compound & symmetry & method & result \\
\hline
TcGa2Sn & Cmce & r2SCAN+rVV10 & net spin moment 0.0 μB/atom \\
Ba$_{2}$YbAl$_{2}$O$_{6}$ & R$\bar{3}$m, #166 & DFT-r2SCAN & average volume per atom 16 Å3/atom \\
Tl$_{5}$V$_{3}$O$_{12}$ & C2/c, #15 & r2SCAN+U & bulk modulus B 60 GPa \\
SiO2 & I-43m & r2SCAN, for one domain at 0 K & magnitude of the longitudinal piezoelectric coefficient d$_{33}$ along c 0.0 pC/N \\
rubidium germanium triiodide & Pna2$_{1}$, #33 & r2SCAN+rVV10 & net spin moment 0.0 μB/atom \\
V$_{4}$PtAu$_{5}$N$_{2}$ & P$\bar{6}$m2, #187 & DFT-r2SCAN & bulk modulus B 178 GPa \\
La$_{2}$Zn$_{3}$Ga$_{5}$ & P$\bar{4}$m2, #115 & DFT-PBEsol & modulus of elasticity in shear 47 GPa; modulus of elasticity in tension 118 GPa \\
indium antimonate & Cmmm, #65 & r2SCAN+rVV10 & modulus of elasticity in shear 84 GPa; modulus of elasticity in tension 219 GPa \\